Ga₂PSb [Pm, #6]
functional: DFT (PBEsol)
formation energy per atom: -0.21 eV per atom